First-principles data

HfO2 (Pca21), Si on Hf's site, charge -1, spin 1/2, about C1 symmetry, nucleus: O with 1 Si at 1.70 Å and 2 Hf at 2.09 to 2.24 Å, 1.7 Å from the atom with the most spin | PBEsol on HSE06 geometries (remark: the electron may be partly the host's own; the sign means little, as η is near 1) | e²qQ/h for ¹⁷O -3.27 MHz
α-quartz SiO2 (P3221), N on O's site, charge 0, spin 1/2, about C1 symmetry, nucleus: O with 2 Si at 1.61 to 1.62 Å, 2.67 Å from the atom with the most spin | r2SCAN on HSE06 geometries | e²qQ/h for ¹⁷O -4.89 MHz | net spin within the atom's Voronoi cell 0.022 electrons
corundum (Al$_2$O$_3$), tungsten at an interstitial site, charge +1, spin 1/2, about Ci symmetry, nucleus: O with 4 Al at 1.86 to 2.22 Å and 1 W at 2.13 Å, 2.13 Å from the atom with the most spin, mean of 2 alike | r2SCAN on HSE06 geometries | e²qQ/h for ¹⁷O -1.37 MHz | net spin within the atom's Voronoi cell 0.051 electrons